BeHg2Te3 (P3m1), Bi substituting for Te (site 4 of 6), 1 in 24; HSE06 (remark: doubtful); net spin moment of the cell: 0.000 μB; largest spin moment on one atom: 0.000 μB
ordered PbS0.5Se0.25Te0.25 (R-3m, #166), (10-10) surface plane, 3.7 Å thick film; PBEsol; ionization energy: 4.43 eV
Br5Sn2Tl (Fmmm, #69), Sb_Sn, 1/8 substitution; HSE06 (remark: doubtful: it includes the strain energy of another functional's geometry); substitution energy: 1.86 eV
Pt3PdS8 (R-3m), sheet, 1 layer; rev-vdW-DF2; ionization energy: 6.52 eV
Pt5SbSi (P4/mmm, #123); PBEsol; volume: 15.9 Å³ per atom
AlB2-type B2Cr (P6/mmm, #191), P_B, x_P = 12.5%; BEEF-vdW; density of states within about 0.4 eV of the Fermi level: 0.561 states/eV per atom; spin polarisation near the Fermi level: 38.48 %; net spin moment of the cell: 8.161 μB; largest spin moment on one atom: 2.043 μB
SSc2 (P63/mmc, #194), (10-10) surface plane, 11.9 Å thick film; HSE06; computed band gap: 0.00 eV
YPd2Si (P63/mmc), (10-10) surface, 11.0 Å film; AM05 (remark: doubtful: it includes the strain energy of another functional's geometry); surface energy: 1.87 J/m²
Co2InTa (Fm-3m, #225), (110) surface plane, 6.4 Å thick film; PBEsol; computed band gap: 0.00 eV
CoMoRu2 (P-6m2, #187); r²SCAN+rVV10; density of states within about 0.2 eV of the Fermi level: 1.014 states/eV per atom; mean Fermi velocity: 3.709 10⁵ m/s; spin polarisation near the Fermi level: -9.45 %; largest spin moment on one atom: 1.875 μB
AlCuNi2 (I-4m2, #119), (100) surface plane, 3.6 Å thick film; r2SCAN; work function: 4.48 eV
RuTa2 (I4/mmm, #139), (001) surface plane, 9.7 Å thick film; HSE06; work function: 4.25 eV
Br4KPdRb (Pmmm, #47), Cl_Br, 1/16 substitution; HSE06; substitution energy: -0.25 eV
O5Ta2 (Cmmm, #65), neutral Vac_Ta, Ta-rich limit, 28-atom supercell; PBEsol (remark: doubtful); formation energy: 13.54 eV
Ag2CuIn4 (C2/m, #12); r²SCAN-L (remark: doubtful: it includes the strain energy of another functional's geometry); formation energy: -0.01 eV per atom
Ti7BiGa4N4 (P-6m2), middle pair; HSE06; density of states within about 0.4 eV of the Fermi level: 0.380 states/eV per atom
AuCaSr2 (Pnma, #62); r2SCAN; formation energy: -0.47 eV per atom
MgNi2Si2Y (P-3m1, #164); HSE06; density of states within about 0.2 eV of the Fermi level: 0.373 states/eV per atom
CaMgSb2 (Pmmn, #59), (100) surface plane, 4.4 Å thick film; PBEsol; electron affinity: 4.06 eV
MgRhRuSi (F-43m, #216); AM05; density of states within about 0.2 eV of the Fermi level: 0.312 states/eV per atom; mean Fermi velocity: 7.349 10⁵ m/s
CaIrPtSn4Sr (Amm2, #38); BLYP; volume: 25.9 Å³ per atom
AuPd4Pt3 (C2/m, #12), neutral Pd_Au, 32-atom supercell, referenced to the pure elements; HSE06 (remark: doubtful: it includes the strain energy of another functional's geometry); formation energy: 0.09 eV
Ba4InMg (P4/mmm, #123), neutral Vac_Ba (4-fold site), 24 atoms/cell; WC; density of states within about 0.4 eV of the Fermi level: 0.979 states/eV per atom
MgHgI2, (11-20) film, about 8 Å thick (on the ordered crystal's own axes), with Br for the outermost I; LDA; computed smallest direct gap: 1.868 eV
Ag4Al5Ca2 (Fmmm, #69), neutral Vac_Ca, 33-atom supercell, referenced to the pure elements; MACE-MPA-0 (machine-learned potential); formation energy: 2.54 eV
AlSiSrZn2 (I4mm, #107), (100) surface plane, 6.4 Å thick film; r2SCAN; surface energy: 1.01 J/m²
Ir3Si (I4/mcm, #140), Rh_Ir (13-fold site), x_Rh = 4.17%; mBEEF; density of states within about 0.4 eV of the Fermi level: 0.579 states/eV per atom
hexagonal Si3V5, As_Si, 1/12 substitution; PBEsol+DMFT; largest lasting moment of a d shell in the paramagnet: 0.520 μB; largest instantaneous moment of a d shell: 1.973 μB
Ge6S3SeTe2 (Pm, #6), neutral Vac_Se, 48 atoms/cell; PBEsol; mean outward shift of the defect site's first shell of neighbours: -0.269 Å; largest shift of a host atom: 1.323 Å
ordered Cd0.75Zn0.25Te0.25Se0.75 (Cm, #8); optB88-vdW (remark: doubtful: it includes the strain energy of another functional's geometry); formation energy: -0.55 eV per atom
ordered Zr0.5Ti1.5TaGe2 (Amm2, #38); AM05 (remark: doubtful: it includes the strain energy of another functional's geometry); energy of mixing from Ti2TaGe2 and Zr2TaGe2 in the P4/mbm structure: 19.26 meV/atom
Mg3Y2Co2 (Cmmm), (100) surface, 7.4 Å film; r2SCAN; work function: 3.38 eV